Relaxed structures from a DFT study of Ge on As's site at the Ga core of the Lomer edge dislocation in GaAs (F-43m)

They can include metastable forms and reference structures, such as a clean host or a free molecule. Learned potentials proposed many of the starting structures, and made any amorphous part.

The defect in the dipole's cell (As279Ga280Ge, charge +1), relaxed in r2SCAN:
560
Lattice="19.9079 -20.1493 -2.0116 19.9108 20.1493 1.9971 0 0 16.0337" pbc="T T T"
Ga 19.953 -18.014 0
As 22.052 -16.586 -0.02
As 18.072 -16.518 -0.008
Ga 20.447 -12.261 -0.01
Ga 24.437 -12.296 -0.011
Ga 16.547 -12.142 -0.006
Ga 12.629 -11.974 -0.003
As 26.512 -10.89 -0.012
As 18.536 -10.76 -0.009
As 22.457 -10.822 -0.012
As 10.61 -10.668 -0.002
As 14.635 -10.674 -0.004
Ga 8.63 -6.671 0.002
Ga 12.605 -6.669 -0.004
Ga 16.507 -6.566 -0.008
Ga 20.375 -6.48 -0.009
Ga 24.381 -6.472 -0.011
Ga 28.468 -6.38 -0.012
Ga 32.579 -6.378 -0.012
As 10.61 -5.359 -0.006
As 6.716 -5.216 -0.001
As 14.512 -5.224 -0.005
As 18.362 -5.039 -0.007
As 22.322 -5.029 -0.009
As 26.357 -4.976 -0.011
As 34.689 -4.975 -0.013
As 30.523 -4.855 -0.012
Ga 9.409 -1.231 -0.008
Ga 11.843 -1.233 -0.002
Ga 5.548 -0.812 0.001
Ga 15.685 -0.82 -0.006
Ga 1.538 -0.746 0.004
Ga 19.695 -0.742 -0.007
Ga 23.729 -0.698 -0.008
Ga 37.318 -0.699 -0.012
Ga 27.818 -0.62 -0.01
Ga 33.227 -0.62 -0.012
As 19.549 -19.428 1.994
Ga 22.267 -15.171 1.99
Ga 18.293 -15.102 1.995
As 24.351 -13.754 1.99
As 20.335 -13.69 1.991
As 16.475 -13.52 1.998
Ga 18.537 -9.365 1.995
Ga 22.46 -9.374 1.992
Ga 26.502 -9.399 1.992
Ga 10.613 -9.326 2.003
Ga 14.631 -9.327 1.999
As 8.596 -8.013 2.003
As 12.619 -8.009 2.001
As 16.584 -7.933 1.997
As 20.476 -7.904 1.995
As 24.466 -7.933 1.993
As 28.511 -7.878 1.993
Ga 10.625 -4.03 1.998
Ga 6.857 -3.862 2.008
Ga 14.401 -3.862 1.998
Ga 18.169 -3.626 1.997
Ga 22.135 -3.598 1.995
Ga 26.222 -3.521 1.994
Ga 34.827 -3.519 1.991
Ga 30.524 -3.362 1.992
As 8.793 -2.502 1.998
As 12.448 -2.518 2
As 5.123 -2.192 2.014
As 16.12 -2.212 1.999
As 20.054 -2.148 1.997
As 24.06 -2.117 1.996
As 36.987 -2.118 1.991
As 28.222 -2.022 1.994
As 32.824 -2.023 1.991
Ga 8.201 1.925 1.994
Ga 13.05 1.914 2.001
Ga 4.078 2.054 2.025
Ga 17.18 2.1 1.998
Ga 21.191 2.146 1.997
Ga 25.127 2.207 1.997
Ga 35.919 2.204 1.991
Ga 28.789 2.684 1.994
Ga 32.256 2.683 1.994
As 10.625 3.113 1.997
As 6.245 3.466 1.987
As 14.994 3.468 2.001
As 19.098 3.586 1.999
As 23.067 3.639 1.998
As 26.766 3.936 1.995
As 34.278 3.935 1.993
As 30.523 4.281 1.994
Ga 8.605 7.718 2
Ga 12.634 7.72 2
Ga 16.707 7.866 1.999
Ga 20.697 7.9 1.998
Ga 24.589 8.009 1.997
Ga 28.505 8.174 1.996
As 10.618 9.244 2
As 14.629 9.266 2
As 18.685 9.338 1.999
As 22.605 9.399 1.997
As 26.497 9.474 1.997
Ga 24.632 13.591 2
Ga 16.757 13.679 1.998
Ga 20.764 13.677 1.999
As 18.813 15.122 1.997
As 22.777 15.12 2
Ga 19.953 -18.017 3.989
As 22.057 -16.595 3.994
As 18.072 -16.52 3.996
Ga 20.447 -12.261 3.994
Ga 24.437 -12.296 3.993
Ga 16.547 -12.142 4.001
Ga 12.629 -11.975 4.005
As 26.512 -10.89 3.996
As 18.536 -10.76 3.998
As 22.457 -10.822 3.995
As 10.61 -10.669 4.006
As 14.635 -10.674 4.002
Ga 8.63 -6.674 4.008
Ga 12.605 -6.666 4.005
Ga 16.506 -6.564 4.001
Ga 20.374 -6.479 3.999
Ga 24.381 -6.472 3.997
Ga 28.468 -6.38 3.997
Ga 32.581 -6.378 3.996
As 10.607 -5.356 4.005
As 6.714 -5.219 4.008
As 14.511 -5.221 4.005
As 18.362 -5.038 4.001
As 22.322 -5.029 4
As 26.357 -4.976 3.998
As 34.69 -4.974 3.996
As 30.523 -4.855 3.997
Ga 9.416 -1.249 4.006
Ga 11.855 -1.246 4.007
Ga 5.592 -0.789 4.018
Ga 15.686 -0.82 4.003
Ga 1.598 -0.718 4.007
Ga 19.696 -0.742 4.002
Ga 23.729 -0.698 4
Ga 37.318 -0.696 3.994
Ga 27.817 -0.62 3.998
Ga 33.226 -0.621 3.996
As 7.78 0.542 4.002
As 13.488 0.531 4.007
Ge 3.668 0.691 3.998
As 17.56 0.697 4.002
As 21.588 0.747 4.001
As 25.622 0.819 4.001
As 35.42 0.817 3.994
As 29.278 1.347 3.998
As 31.765 1.345 3.998
Ga 10.622 4.64 4.003
Ga 6.415 4.896 4.002
Ga 14.831 4.911 4.004
Ga 18.883 5.009 4.003
Ga 22.847 5.054 4.002
Ga 26.675 5.308 4
Ga 34.37 5.306 3.997
Ga 30.523 5.58 3.998
As 8.586 6.213 4.003
As 12.654 6.216 4.004
As 16.794 6.412 4.004
As 20.811 6.478 4.003
As 24.661 6.633 4.001
As 28.513 6.84 4
As 32.532 6.841 3.998
Ga 10.618 10.748 4.004
Ga 14.639 10.756 4.004
Ga 18.681 10.783 4.003
Ga 22.601 10.791 4.002
Ga 26.504 10.818 4.002
As 16.673 12.221 4.004
As 24.555 12.22 4.002
As 12.629 12.275 4.004
As 20.664 12.254 4.003
Ga 22.977 16.54 4.003
Ga 19.011 16.554 3.997
As 21.078 18.009 4.011
As 19.55 -19.408 6.001
Ga 22.266 -15.159 5.993
Ga 18.292 -15.103 6
As 24.351 -13.751 5.997
As 20.331 -13.685 5.996
As 16.475 -13.52 6.004
Ga 18.537 -9.365 6.002
Ga 22.46 -9.374 5.999
Ga 26.502 -9.398 6
Ga 10.614 -9.327 6.01
Ga 14.63 -9.328 6.006
As 8.597 -8.014 6.012
As 12.62 -8.01 6.008
As 16.583 -7.934 6.005
As 20.476 -7.904 6.003
As 24.466 -7.933 6.001
As 28.511 -7.877 6.001
Ga 10.621 -4.032 6.014
Ga 6.857 -3.867 6.014
Ga 14.4 -3.859 6.01
Ga 18.169 -3.626 6.005
Ga 22.134 -3.597 6.004
Ga 26.222 -3.521 6.002
Ga 34.828 -3.519 6
Ga 30.524 -3.362 6.001
As 8.793 -2.504 6.009
As 12.445 -2.519 6.02
As 5.127 -2.2 6.004
As 16.12 -2.211 6.008
As 20.053 -2.147 6.006
As 24.06 -2.117 6.004
As 36.988 -2.118 5.998
As 28.222 -2.022 6.002
As 32.824 -2.023 6
Ga 8.207 1.924 6.012
Ga 13.05 1.913 6.011
Ga 4.088 2.047 5.985
Ga 17.18 2.1 6.007
Ga 21.191 2.147 6.006
Ga 25.127 2.207 6.005
Ga 35.919 2.203 5.997
Ga 28.789 2.684 6.002
Ga 32.256 2.682 6.001
As 10.627 3.114 6.011
As 6.248 3.463 6.013
As 14.993 3.467 6.009
As 19.098 3.586 6.007
As 23.067 3.639 6.006
As 26.766 3.936 6.004
As 34.279 3.934 6.001
As 30.523 4.281 6.002
Ga 8.605 7.717 6.007
Ga 12.634 7.72 6.009
Ga 16.708 7.866 6.008
Ga 20.697 7.901 6.007
Ga 24.589 8.009 6.006
Ga 28.505 8.173 6.004
As 10.618 9.244 6.008
As 14.629 9.266 6.008
As 18.685 9.338 6.008
As 22.605 9.399 6.006
As 26.497 9.473 6.006
Ga 24.628 13.588 6.006
Ga 16.762 13.682 6.007
Ga 20.765 13.679 6.007
As 18.817 15.127 6.006
As 22.779 15.123 6.006
Ga 19.948 -18.009 8.005
As 22.044 -16.574 8.001
As 18.07 -16.514 8.006
Ga 20.446 -12.258 8.002
Ga 24.437 -12.293 8.002
Ga 16.547 -12.142 8.009
Ga 12.629 -11.974 8.013
As 26.513 -10.888 8.005
As 18.535 -10.759 8.005
As 22.457 -10.821 8.003
As 10.61 -10.668 8.014
As 14.636 -10.675 8.009
Ga 8.631 -6.675 8.017
Ga 12.604 -6.67 8.014
Ga 16.506 -6.564 8.009
Ga 20.375 -6.48 8.007
Ga 24.381 -6.472 8.006
Ga 28.468 -6.38 8.005
Ga 32.58 -6.378 8.005
As 10.611 -5.362 8.016
As 6.72 -5.221 8.018
As 14.51 -5.223 8.014
As 18.362 -5.039 8.01
As 22.322 -5.029 8.008
As 26.357 -4.976 8.006
As 34.689 -4.975 8.004
As 30.523 -4.855 8.005
Ga 9.408 -1.232 8.018
Ga 11.842 -1.234 8.019
Ga 5.55 -0.818 8.019
Ga 15.687 -0.82 8.012
Ga 1.539 -0.749 8.01
Ga 19.696 -0.742 8.011
Ga 23.729 -0.698 8.009
Ga 37.319 -0.7 8.001
Ga 27.818 -0.621 8.007
Ga 33.227 -0.621 8.004
As 7.75 0.53 8.008
As 13.49 0.531 8.016
As 3.668 0.7 8.022
As 17.56 0.697 8.011
As 21.588 0.747 8.01
As 25.622 0.819 8.009
As 35.424 0.818 8.002
As 29.279 1.346 8.007
As 31.766 1.346 8.006
Ga 10.623 4.64 8.015
Ga 6.42 4.908 8.011
Ga 14.831 4.911 8.013
Ga 18.883 5.009 8.012
Ga 22.847 5.054 8.011
Ga 26.675 5.308 8.008
Ga 34.37 5.307 8.005
Ga 30.523 5.58 8.007
As 8.59 6.217 8.015
As 12.655 6.216 8.014
As 16.795 6.412 8.012
As 20.812 6.478 8.012
As 24.661 6.634 8.01
As 28.513 6.84 8.008
As 32.532 6.841 8.006
Ga 10.618 10.748 8.012
Ga 14.639 10.756 8.012
Ga 18.682 10.784 8.012
Ga 22.601 10.792 8.011
Ga 26.504 10.818 8.01
As 16.674 12.221 8.011
As 24.555 12.221 8.01
As 12.629 12.275 8.012
As 20.665 12.254 8.01
Ga 22.978 16.538 8.011
Ga 19.012 16.554 8.015
As 21.08 18.008 7.997
As 19.548 -19.404 10.012
Ga 18.29 -15.099 10.011
Ga 22.262 -15.149 10.007
As 20.329 -13.68 10.007
As 24.35 -13.746 10.007
As 16.474 -13.518 10.014
Ga 18.537 -9.365 10.01
Ga 22.46 -9.374 10.009
Ga 26.502 -9.397 10.009
Ga 10.614 -9.326 10.019
Ga 14.631 -9.331 10.015
As 8.599 -8.014 10.022
As 12.623 -8.013 10.016
As 16.583 -7.935 10.013
As 20.476 -7.904 10.011
As 24.466 -7.933 10.01
As 28.511 -7.877 10.009
Ga 10.622 -4.029 10.02
Ga 6.847 -3.857 10.022
Ga 14.398 -3.861 10.017
Ga 18.168 -3.627 10.014
Ga 22.134 -3.598 10.012
Ga 26.221 -3.521 10.01
Ga 34.826 -3.52 10.008
Ga 30.523 -3.362 10.009
As 8.795 -2.51 10.014
As 12.445 -2.516 10.024
As 5.118 -2.212 10.021
As 16.119 -2.212 10.016
As 20.053 -2.148 10.015
As 24.06 -2.117 10.013
As 36.986 -2.116 10.007
As 28.222 -2.023 10.011
As 32.824 -2.022 10.009
Ga 8.192 1.909 10.016
Ga 13.05 1.912 10.019
Ga 4.06 2.088 10.023
Ga 17.18 2.1 10.015
Ga 21.191 2.147 10.014
Ga 25.127 2.207 10.014
Ga 35.919 2.206 10.006
Ga 28.789 2.684 10.011
Ga 32.256 2.683 10.01
As 10.62 3.107 10.017
As 6.244 3.462 10.013
As 14.993 3.467 10.017
As 19.098 3.586 10.016
As 23.067 3.639 10.015
As 26.767 3.936 10.012
As 34.278 3.936 10.009
As 30.523 4.281 10.011
Ga 8.606 7.721 10.018
Ga 12.634 7.72 10.017
Ga 16.708 7.866 10.016
Ga 20.698 7.901 10.016
Ga 24.589 8.01 10.014
Ga 28.506 8.174 10.013
As 10.619 9.245 10.018
As 14.629 9.266 10.017
As 18.685 9.338 10.016
As 22.605 9.399 10.015
As 26.498 9.474 10.014
Ga 24.633 13.59 10.014
Ga 16.758 13.679 10.017
Ga 20.764 13.677 10.015
As 18.814 15.122 10.016
As 22.778 15.119 10.012
Ga 19.948 -18.007 12.018
As 22.043 -16.571 12.01
As 18.07 -16.513 12.016
Ga 20.445 -12.256 12.012
Ga 24.437 -12.292 12.014
Ga 16.546 -12.142 12.019
Ga 12.628 -11.974 12.023
As 26.513 -10.888 12.013
As 18.534 -10.759 12.015
As 22.457 -10.82 12.013
As 10.609 -10.667 12.024
As 14.636 -10.675 12.02
Ga 8.63 -6.671 12.026
Ga 12.605 -6.671 12.021
Ga 16.507 -6.566 12.017
Ga 20.375 -6.48 12.016
Ga 24.381 -6.472 12.015
Ga 28.468 -6.38 12.014
Ga 32.58 -6.378 12.013
As 10.614 -5.362 12.022
As 6.723 -5.219 12.024
As 14.51 -5.224 12.021
As 18.362 -5.039 12.018
As 22.322 -5.029 12.016
As 26.357 -4.976 12.015
As 34.689 -4.974 12.013
As 30.523 -4.855 12.014
Ga 9.406 -1.236 12.021
Ga 11.841 -1.235 12.025
Ga 5.55 -0.82 12.026
Ga 15.685 -0.82 12.021
Ga 1.533 -0.745 12.024
Ga 19.695 -0.742 12.019
Ga 23.729 -0.698 12.017
Ga 37.317 -0.699 12.011
Ga 27.818 -0.62 12.015
Ga 33.227 -0.62 12.013
As 7.749 0.525 12.019
As 13.488 0.53 12.024
As 3.67 0.692 12.02
As 17.559 0.697 12.019
As 21.588 0.746 12.018
As 25.622 0.819 12.018
As 35.424 0.82 12.011
As 29.279 1.346 12.015
As 31.766 1.347 12.015
Ga 10.619 4.636 12.021
Ga 6.412 4.905 12.019
Ga 14.83 4.911 12.021
Ga 18.882 5.009 12.02
Ga 22.848 5.054 12.019
Ga 26.676 5.308 12.017
Ga 34.369 5.308 12.014
Ga 30.522 5.581 12.015
As 8.585 6.214 12.02
As 12.652 6.214 12.021
As 16.794 6.412 12.021
As 20.812 6.478 12.02
As 24.662 6.634 12.018
As 28.513 6.842 12.017
As 32.531 6.843 12.015
Ga 10.619 10.75 12.021
Ga 14.639 10.755 12.021
Ga 18.681 10.782 12.02
Ga 22.603 10.792 12.019
Ga 26.506 10.819 12.019
As 16.673 12.22 12.021
As 24.557 12.222 12.019
As 12.629 12.276 12.021
As 20.665 12.253 12.019
Ga 22.976 16.527 12.019
Ga 19.005 16.552 12.019
As 21.086 18.003 12.016
As 19.549 -19.406 14.022
Ga 22.262 -15.153 14.019
Ga 18.291 -15.101 14.022
As 20.329 -13.681 14.017
As 24.351 -13.749 14.016
As 16.475 -13.519 14.024
Ga 18.538 -9.366 14.02
Ga 22.46 -9.374 14.019
Ga 26.502 -9.398 14.018
Ga 10.613 -9.325 14.029
Ga 14.631 -9.33 14.025
As 8.597 -8.012 14.029
As 12.622 -8.012 14.026
As 16.584 -7.935 14.022
As 20.476 -7.904 14.02
As 24.466 -7.933 14.019
As 28.511 -7.878 14.018
Ga 10.624 -4.028 14.023
Ga 6.848 -3.856 14.03
Ga 14.398 -3.862 14.025
Ga 18.168 -3.626 14.022
Ga 22.134 -3.598 14.021
Ga 26.221 -3.521 14.019
Ga 34.826 -3.52 14.017
Ga 30.523 -3.362 14.018
As 8.795 -2.509 14.025
As 12.447 -2.514 14.031
As 5.117 -2.211 14.03
As 16.119 -2.212 14.024
As 20.053 -2.148 14.023
As 24.06 -2.117 14.021
As 36.986 -2.116 14.016
As 28.222 -2.023 14.019
As 32.824 -2.022 14.017
Ga 8.19 1.91 14.023
Ga 13.05 1.913 14.027
Ga 4.058 2.09 14.018
Ga 17.18 2.1 14.023
Ga 21.191 2.146 14.022
Ga 25.127 2.207 14.022
Ga 35.919 2.206 14.016
Ga 28.789 2.684 14.019
Ga 32.256 2.683 14.019
As 10.619 3.107 14.025
As 6.243 3.463 14.022
As 14.993 3.467 14.025
As 19.098 3.585 14.024
As 23.067 3.639 14.023
As 26.767 3.936 14.021
As 34.278 3.936 14.018
As 30.523 4.282 14.019
Ga 8.606 7.721 14.023
Ga 12.634 7.72 14.024
Ga 16.707 7.865 14.025
Ga 20.698 7.901 14.024
Ga 24.59 8.01 14.023
Ga 28.505 8.175 14.022
As 10.619 9.245 14.023
As 14.629 9.265 14.024
As 18.685 9.337 14.024
As 22.605 9.399 14.023
As 26.497 9.475 14.023
Ga 24.636 13.591 14.024
Ga 16.758 13.68 14.024
Ga 20.764 13.675 14.024
As 18.816 15.123 14.023
As 22.778 15.116 14.023
As 7.748 0.53 16.029
As 13.489 0.532 16.032
As 3.666 0.704 16.017
As 17.559 0.697 16.027
As 21.588 0.746 16.027
As 25.622 0.819 16.026
As 35.424 0.819 16.019
As 29.279 1.347 16.023
As 31.766 1.346 16.023
Ga 10.622 4.64 16.027
Ga 6.419 4.909 16.028
Ga 14.831 4.911 16.029
Ga 18.883 5.009 16.028
Ga 22.847 5.054 16.027
Ga 26.676 5.308 16.025
Ga 34.369 5.307 16.023
Ga 30.522 5.58 16.024
As 8.59 6.218 16.025
As 12.654 6.215 16.028
As 16.794 6.412 16.029
As 20.812 6.478 16.028
As 24.661 6.634 16.026
As 28.513 6.841 16.026
As 32.532 6.842 16.024
Ga 10.617 10.748 16.029
Ga 14.638 10.755 16.028
Ga 18.681 10.782 16.029
Ga 22.602 10.792 16.028
Ga 26.505 10.82 16.028
As 16.673 12.219 16.028
As 24.556 12.223 16.027
As 12.628 12.274 16.029
As 20.664 12.253 16.028
Ga 22.975 16.528 16.028
Ga 19.004 16.552 16.027
As 21.085 18.003 16.026
